First-principles data

Within HSE06, the Nb_Mo defect (next to 6 Se) in MoSeTe [P-6m2, no. 187] (substitution level 1/8) (remark: doubtful) is found to have a net spin moment of the cell of 0.500 μB and a largest spin moment on one atom of 0.050 μB.
Within HSE06, Bi substituting for Te in Cd3ZnSe3Te [P3m1] (1 in 4) (remark: doubtful) is found to have a net spin moment of the cell of 0.000 μB and a largest spin moment on one atom of 0.000 μB.
Within PBE, the neutral V_Cu defect (8-fold site) in Ba2NaAgCu2O4 [P-1, no. 2] (supercell of 30 atoms) is found to have a net spin moment of the cell of 1 μB and a largest spin moment on one atom of 0.141 μB.
Within HSEsol, the In_Ge defect (site 1 of 2) in 4H-germanium (12.5% In-doped) (remark: doubtful) is found to have a net spin moment of the cell of 0.000 μB and a largest spin moment on one atom of 0.000 μB.
Within RPBE, the As_O defect (site 2 of 2) in aluminum monoxycarbide (Al2CO) [Ima2, no. 46] (substitution level 1/8) (remark: doubtful) is found to have a net spin moment of the cell of 0.318 μB and a largest spin moment on one atom of 0.054 μB.
Within LDA, a neutral F interstitial in BN [P-6m2] (36-atom cell) (remark: doubtful: the moment doesn't fit the electron count, so bands are partly filled on this k-mesh) is found to have a net spin moment of the cell of 0.727 μB and a largest spin moment on one atom of 0.069 μB.
Within revPBE, the Cd_Al defect in yttrium orthoaluminate (YAlO3) [R-3c, no. 167] (25% Cd-doped) is found to have a net spin moment of the cell of 1 μB and a largest spin moment on one atom of 0.114 μB.
Within LDA, Te substituting for Br in demicheleite-(Br) (BiSBr) [Pnma] (25% Te) (remark: doubtful: the moment doesn't fit the electron count, so bands are partly filled on this k-mesh) is found to have a net spin moment of the cell of 0.841 μB and a largest spin moment on one atom of 0.361 μB.
Within PBE, Ag substituting for Zn (site 4 of 6) in MgZn3O4 [P3m1] (16.7% Ag) is found to have a net spin moment of the cell of 1 μB and a largest spin moment on one atom of 0.570 μB.
Within r2SCAN, the Ag_Mg defect in ordered Mg0.4Zn0.6O [Imm2, no. 44] (substitution level 1/6) is found to have a net spin moment of the cell of 1 μB and a largest spin moment on one atom of 0.312 μB.
Within WC, the Pb_Cr defect in cadmium chromium selenide (CdCr2Se4) [I41/amd, no. 141] (substitution level 1/8) is found to have a net spin moment of the cell of 20 μB and a largest spin moment on one atom of 2.829 μB.
Within r2SCAN, a neutral N vacancy (next to 1 Ge and 2 Si) in Ge3Si3N8 [P31c] (28-atom cell) is found to have a net spin moment of the cell of 1 μB and a largest spin moment on one atom of 0.207 μB.